First-principles data

When the reaction [C2H3O2]* + Mo(PhEt)2 → [C2H3O2]Mo(PhEt)* + PhEt (Mo(PhEt)2 = bis(ethylbenzene)molybdenum) at a full inhibitor layer of acetic acid (bound by AcOH + NH2* → C2H3O2* + NH3; 4.3 per nm²) on a-Si3N4 with 4.3 NH2/nm² and 4.3 NH/nm² (surface cell area 1.16 nm², p = 10 Pa) is calculated with transition-state theory on r²SCAN+rVV10 (remark: not checked against measurements; crowded by its periodic images; from a constrained structure, not a true saddle; its edge-sharing tetrahedra may be unusually reactive; one patch of a glass that a learned potential made; the slab has a lower form; the top may be a constrained point on the way into the layer; with estimated vibrations), the log10 of the net rate per site in s⁻¹, ignoring competing reactions (150 °C) is -22.5, the log10 of the net rate per site in s⁻¹, ignoring competing reactions (250 °C) is -18.8 and the log10 of the net rate per site in s⁻¹, ignoring competing reactions (350 °C) is -16.2.
We ran DFT-HSE06 on a complex of Li replacing Zn and W replacing In in InGaZnO4 (IGZO) (space group P2/m) (ordered-cation model, ground-state structure for each q) (remark: not checked against measurements) and found that its relaxation volume (charge +2, Fermi level at the valence band top) is 4.9 Å³, its relaxation volume (charge +2, Fermi level at the conduction band bottom) is 12.3 Å³, its slope of the formation energy with tensile biaxial strain in the (001) plane (charge +2, Fermi level at the valence band top) is 205 meV/% and its slope of the formation energy with tensile strain under uniaxial stress along [100] (charge +2, Fermi level at the valence band top) is -8 meV/%.
When the aqueous cleavage of the Si-O bond of Si(OSi(OH)3)2F-OSi(OH)3 (a cluster model of SiO2) by F⁻ (associative pathway, 3 additional explicit waters, etchant concentration 1 mol/L) is calculated with r²SCAN-D4/SMD//B3LYP-D4 (remark: this method missed its lab check; in ωB97M-V/SMD it lies below a neighboring minimum, so is no barrier from that side), the Gibbs energy of the first transition state relative to the separated reactants (Si-F forms, 25 °C) is 8.1 kJ/mol.
When [Ba(C6H5O7)(H2O)5]⁻ in aqueous solution (distorted dodecahedral, singlet, ligand bound by 1 alcohol OH and 2 carboxyl O, protonated at coordinated alcohol O; ligand, in any protonation state: citrate) is calculated with ωB97M-V/SMD//B3LYP-D4 with no outer waters, the HOMO energy is -9.364 eV, the LUMO energy (may be a diffuse state) is 0.393 eV, the continuum solvation energy is -548.6 kJ/mol and the dipole moment (about the center of mass) is 33.67 D.